Simulation summary

Crystal; Case; Method; Remark; ²⁷Al quadrupolar coupling constant [MHz]; Quadrupolar asymmetry parameter ηQ; Atomic spin population (Voronoi partitioning) [electrons]; Integrated s spin density inside the atomic PAW sphere [electrons]; Integrated p spin density inside the atomic PAW sphere [electrons]; d contribution to the site's PAW-sphere spin magnetisation [electrons]
2H-aluminium nitride; S_N-Ge_Al associate, charge +1, spin 1/2, about Cs symmetry, nucleus: Al with 4 N at 1.88 to 1.92 Å, 2.67 Å from the atom with the most spin, mean of 2 alike; HSE06; this charge is never the stable one; -2.74; 0.89; 0.046; -0.001; 0.003; 0.007